Computed values

We ran r2SCAN meta-GGA on Zr6RuN in P-1 and found that its reflectance (λ = 450 nm) is 53 %, its reflectance (λ = 550 nm) is 54 %, its reflectance (λ = 633 nm) is 55 % and its reflectance (λ = 650 nm) is 55 %.

We ran r2SCAN meta-GGA on Pt2PdTi in P4/mmm and found that its reflectance (λ = 450 nm) is 64 %, its reflectance (λ = 550 nm) is 63 %, its reflectance (λ = 633 nm) is 63 % and its reflectance (λ = 650 nm) is 64 %.

We ran r2SCAN meta-GGA on Ag2Au3 in P4/m and found that its reflectance (λ = 450 nm) is 37 %, its reflectance (λ = 550 nm) is 86 %, its reflectance (λ = 633 nm) is 93 % and its reflectance (λ = 650 nm) is 93 %.

When Ga3HfY in Cmcm is calculated with r2SCAN meta-GGA, the reflectance (λ = 450 nm) is 44 %, the reflectance (λ = 550 nm) is 45 %, the reflectance (λ = 633 nm) is 48 % and the reflectance (λ = 650 nm) is 48 %.

When SnMgSc in P6_3/mmc is calculated with r2SCAN meta-GGA, the reflectance (λ = 450 nm) is 45 %, the reflectance (λ = 550 nm) is 44 %, the reflectance (λ = 633 nm) is 44 % and the reflectance (λ = 650 nm) is 45 %.

We ran r2SCAN meta-GGA on ScRhGe in Pnma and found that its reflectance (λ = 450 nm) is 46 %, its reflectance (λ = 550 nm) is 50 %, its reflectance (λ = 633 nm) is 45 % and its reflectance (λ = 650 nm) is 46 %.

We ran r2SCAN meta-GGA on Co5W in P-62m and found that its reflectance (λ = 450 nm) is 60 %, its reflectance (λ = 550 nm) is 61 %, its reflectance (λ = 633 nm) is 58 % and its reflectance (λ = 650 nm) is 58 %.

We ran r2SCAN meta-GGA on Ni4Y2As3P in P-4m2 and found that its reflectance (λ = 450 nm) is 49 %, its reflectance (λ = 550 nm) is 50 %, its reflectance (λ = 633 nm) is 49 % and its reflectance (λ = 650 nm) is 49 %.